Within HISS, an N vacancy with added H near the interface of Al2O3 on GaN(0001) (0.9 Å into the GaN from interface 2, the N face, (000-1), of GaN against Al2O3) (remark: one site in one model; includes a wider rearrangement of the stack; the passivant doesn't stay bonded at the defect; an unsure charge correction; not checked against measurements) is found to have a passivation reaction energy (negative if exothermic) exchanging atoms with H2 molecules (Fermi level at mid-gap of GaN) of 0.11 eV. Within HISS, a near-interface N vacancy complexed with 2 H atoms for Si3N4 on the polar faces of GaN (6.0 Å into the GaN from interface 2, the N face, (000-1), of GaN against Si3N4) (remark: one site in one model; its depth differs with its charge; not checked against measurements) is found to have a passivation reaction energy (negative if exothermic) exchanging atoms with H2 molecules (Fermi level at mid-gap of GaN) of -0.01 eV. Within HSE, N on Si's site with added H near the interface of SiO2 on Si(001) (model 3) (3.9 Å into the Si from interface 1) (remark: one site in one model; not checked against measurements) is found to have a passivation reaction energy (negative if exothermic) exchanging atoms with H2 molecules (Fermi level at mid-gap of Si) of -0.99 eV. C on Si's site with added H near the interface of nitrided SiO2 on 4H-SiC(11-20) (6.8 Å into the 4H-SiC from interface 1) was studied in HISS (remark: one site in one model; the passivant doesn't stay bonded at the defect; not checked against measurements), where its passivation reaction energy (negative if exothermic) exchanging atoms with H2 molecules (Fermi level at mid-gap of 4H-SiC) equals 0.69 eV. Within HSE, a Si dangling bond (backed by three Si) with added H near the interface of HfO2/SiO2 on Si(001) (0.7 Å into the Si from interface 4, the lower (001) face of Si against SiO2) (remark: one site in one model; a lower structure may be missing; this method missed its lab check) is found to have a passivation reaction energy (negative if exothermic) exchanging atoms with H2 molecules (Fermi level at mid-gap of Si) of -1.03 eV.